* gas-phase reaction Ga(iPr)Cl2 → GaHCl2 + propene: transition-state theory on ωB97M(2)//PBE0-D3(BJ) (remark: not checked against measurements) log10 of the high-pressure-limit rate constant in s⁻¹ at 200 °C -9.2, log10 of the high-pressure-limit rate constant in s⁻¹ at 300 °C -5.3, log10 of the high-pressure-limit rate constant in s⁻¹ at 400 °C -2.6
* gas-phase reaction AlH2(OMe) → AlH + MeOH: transition-state theory on ωB97M-V//PBE0-D3(BJ) (remark: not checked against measurements) log10 of the high-pressure-limit rate constant in s⁻¹ at 200 °C -19.2, log10 of the high-pressure-limit rate constant in s⁻¹ at 300 °C -13.5, log10 of the high-pressure-limit rate constant in s⁻¹ at 400 °C -9.4
* gas-phase reaction SiH3(OCH2CF3) → SiH2 + CF3CH2OH: transition-state theory on ωB97M(2)//PBE0-D3(BJ) (remark: not checked against measurements) log10 of the high-pressure-limit rate constant in s⁻¹ at 200 °C -22.8, log10 of the high-pressure-limit rate constant in s⁻¹ at 300 °C -16.4, log10 of the high-pressure-limit rate constant in s⁻¹ at 400 °C -11.9
* the gas-phase reaction SiH2(NHtBu)2 → SiH2(NH2)(NHtBu) + Me2C=CH2: transition-state theory on ωB97M-V//PBE0-D3(BJ) (remark: not checked against measurements) log10 of the high-pressure-limit rate constant in s⁻¹ at 200 °C -20.3, log10 of the high-pressure-limit rate constant in s⁻¹ at 300 °C -14.5, log10 of the high-pressure-limit rate constant in s⁻¹ at 400 °C -10.3
* gas-phase reaction Si(NiPr2)(OMe)3 → SiH(OMe)3 + iPrN=CMe2: transition-state theory on ωB97M-V//PBE0-D3(BJ) (remark: not checked against measurements) log10 of the high-pressure-limit rate constant in s⁻¹ at 200 °C -19.5, log10 of the high-pressure-limit rate constant in s⁻¹ at 300 °C -13.8, log10 of the high-pressure-limit rate constant in s⁻¹ at 400 °C -9.8
* gas-phase reaction SnCl3(NiPr2) → SnCl3(NHiPr) + propene: transition-state theory on CCSD(T)//PBE0-D3(BJ) (remark: not checked against measurements) log10 of the high-pressure-limit rate constant in s⁻¹ at 200 °C -16.9, log10 of the high-pressure-limit rate constant in s⁻¹ at 300 °C -11.6, log10 of the high-pressure-limit rate constant in s⁻¹ at 400 °C -7.9
* gas-phase reaction SbH2(OtBu) → SbH2(OH) + Me2C=CH2: transition-state theory on ωB97M(2)//PBE0-D3(BJ) (remark: not checked against measurements) log10 of the high-pressure-limit rate constant in s⁻¹ at 200 °C -12.4, log10 of the high-pressure-limit rate constant in s⁻¹ at 300 °C -7.8, log10 of the high-pressure-limit rate constant in s⁻¹ at 400 °C -4.6
* gas-phase reaction AsH2(OiPr) → AsH + iPrOH: transition-state theory on r2SCAN-D4//PBE0-D3(BJ) (remark: not checked against measurements; the products need a change of spin) log10 of the high-pressure-limit rate constant in s⁻¹ at 200 °C -8.4, log10 of the high-pressure-limit rate constant in s⁻¹ at 300 °C -4.6, log10 of the high-pressure-limit rate constant in s⁻¹ at 400 °C -1.9